Q: What does DFT (LDA) give for trigonal InGaAs2 [P3m1, no. 156] (remark: without LO-TO splitting)?
A: The top zone-centre optical mode is 254 cm-1.

Q: What does rVV10 give for triclinic C13H17F2N5O2Pt [P-1, no. 2] (remark: without LO-TO splitting)?
A: The top zone-centre optical mode is 3216 cm-1.

Task: estimate the DFT (PBEsol) result for orthorhombic BaPbHf2O6 [Pmm2, no. 25] (+4.5% shear strain between [001] and [010]) (remark: without LO-TO splitting).
Answer: top zone-centre optical mode 742 cm-1

Task: estimate the rVV10 result for monoclinic C5H5ClIAs [P21/m, no. 11] (remark: without LO-TO splitting).
Answer: top zone-centre optical mode 3101 cm-1

Q: What does Stillinger-Weber (force field) give for tetragonal Cd2SeTe [P-4m2, no. 115] (+3% uniaxial strain along [100]) (remark: without LO-TO splitting)?
A: The top zone-centre optical mode is 240 cm-1.

Q: What does PET-OMAD-S (machine-learned potential) give for LaPt2Sn2 [P4/nmm] (remark: without LO-TO splitting)?
A: The top zone-centre optical mode is 204 cm-1.

Task: estimate the MACE-MPA-0 (machine-learned potential) result for NaCu2VSe4 [P-42m] (remark: without LO-TO splitting).
Answer: top zone-centre optical mode 320 cm-1

Q: What does PET-OMat-S (machine-learned potential) give for PtPd2Al [P4/mmm] (remark: without LO-TO splitting)?
A: The top zone-centre optical mode is 226 cm-1.

Task: estimate the DFT (LDA) result for trigonal SbAlAs2 [P3m1, no. 156] (remark: without LO-TO splitting).
Answer: top zone-centre optical mode 384 cm-1

Task: estimate the SevenNet-0 (machine-learned potential) result for tetragonal Pd4Au5 [I4/mmm, no. 139] (remark: without LO-TO splitting).
Answer: top zone-centre optical mode 130 cm-1

Q: What does MACE-MPA-0 (machine-learned potential) give for tetragonal BaLuCuCoO5 [P4mm, no. 99] (remark: without LO-TO splitting)?
A: The top zone-centre optical mode is 570 cm-1.

Task: estimate the DFT (LDA) result for hexagonal close-packed Ni (-2% biaxial strain in the (10-10) plane) (remark: without LO-TO splitting).
Answer: top zone-centre optical mode 346 cm-1

Q: What does DFT (PBEsol) give for a sheet of C3NH5Cl (remark: without LO-TO splitting)?
A: The top zone-centre optical mode is 3110 cm-1.

Task: estimate the DFT (PBEsol) result for rhombohedral WMo2Ni [R-3m, no. 166] (remark: without LO-TO splitting).
Answer: top zone-centre optical mode 250 cm-1

Q: What does rev-vdW-DF2 give for hexagonal Ga2TeSe [P63mc, no. 186] (+0.8% biaxial strain in the (0001) plane) (remark: without LO-TO splitting)?
A: The top zone-centre optical mode is 280 cm-1.

Q: What does r2SCAN+D3(BJ) give for monoclinic C2H3AuClN [P21/m, no. 11] (at 0.5 GPa) (remark: without LO-TO splitting)?
A: The top zone-centre optical mode is 3120 cm-1.

Q: What does DFT (PBEsol) give for Pd4InSn2Sb [Pmm2] (remark: without LO-TO splitting)?
A: The top zone-centre optical mode is 185 cm-1.

Task: estimate the DFT (PBEsol) result for rock-salt LaP (remark: without LO-TO splitting).
Answer: top zone-centre optical mode 167 cm-1

Q: What does SevenNet-0 (machine-learned potential) give for tetragonal Sr2RuZnO6 [I4/m, no. 87] (remark: without LO-TO splitting)?
A: The top zone-centre optical mode is 684 cm-1.

Task: estimate the DFT (PBEsol) result for hexagonal W2GaC [P63/mmc, no. 194] (remark: without LO-TO splitting).
Answer: top zone-centre optical mode 647 cm-1

Q: What does MACE-MPA-0 (machine-learned potential) give for Hg3CdS2Se2 [R-3m] (remark: without LO-TO splitting)?
A: The top zone-centre optical mode is 212 cm-1.

Q: What does rigid-ion Morse (force field) give for rhombohedral Li2ScAlO4 [R-3m, no. 166] (remark: without LO-TO splitting)?
A: The top zone-centre optical mode is 1100 cm-1.

Q: What does PET-OMat-S+D3(BJ) (machine-learned potential) give for triclinic C23H11F5O2S2 [P-1, no. 2] (at 0.5 GPa) (remark: without LO-TO splitting)?
A: The top zone-centre optical mode is 3215 cm-1.

Q: What does SevenNet-l3i5 (machine-learned potential) give for ScNi2Cd [Fm-3m] (remark: without LO-TO splitting)?
A: The top zone-centre optical mode is 170 cm-1.